DFT results

Crystal, System, Functional, Remark, Result
"fluorinated monoclinic HfO2 (-111) with 18.3 fluorine atoms per square nanometre, after 4.6 replacements per square nanometre of an O atom by 2 fluorine atoms", "one impact of a neutral 25 eV Ar atom, normal incidence at 0 K, aimed 0.1 Å off the highest Hf, the path missing an F 1.2 Å above the top by 1.35 Å and a second F 1.0 Å above the top by 1.67 Å", r²SCAN+rVV10 on r²SCAN geometries, "not checked against measurements; one trajectory, not a mean", "net energy change of the relaxed slab plus any departed species at rest, relative to the pristine slab and the free projectile 1.44 eV"
"Si(100)-(2×1), with one Cl on each dimer atom", "one impact of a neutral 50 eV Ar atom, incident at 30° from the normal, on a line that passes 1.19 Å from Cl 1.9 Å above the top and 1.03 Å from Si 1.2 Å below the top, slab at 0 K", RPBE on r²SCAN geometries, "not checked against measurements; one trajectory, not a mean", "net energy change of the relaxed slab plus any departed species at rest, relative to the pristine slab and the free projectile 7.23 eV"
clean MgO(100), "one impact of a neutral 5 eV H atom, incident along the normal, on a line that passes 1.09 Å from O at the top and 1.11 Å from Mg at the top, slab at 0 K", PBEsol on r²SCAN geometries, "not checked against measurements; one trajectory, not a mean", "irreversible energy change: relaxed slab with the H and all ejecta at rest, over the untouched slab and the free projectile 0.36 eV"
"F-bearing amorphous SiO2, rearranged", "one impact of a neutral 5 eV O atom, vertical incidence, aimed 0.1 Å from the highest Si, line passing 0.89 Å from an F at z = +0.8 Å and 0.10 Å from an Si at z = −0.4 Å (z up from the top), slab 0 K", RPBE on r²SCAN geometries, "not checked against measurements; one trajectory, not a mean; a learned potential made the glass", "irreversible energy change: relaxed slab with the O and all ejecta at rest, over the untouched slab and the free projectile -1.18 eV"